First-principles data

neutral complex [Pb(SO4)(H2O)3] in water, distorted seesaw, singlet, ligand bound by 1 sulfuryl O; ligand, in any protonation state: sulfate; B3LYP-D4/C-PCM with no outer waters; bond length from Pb to the ligand's sulfuryl O 2.384 Å; shortest Pb–O(water) distance 2.499 angstrom; longest Pb–O(H2O) bond 2.610 angstrom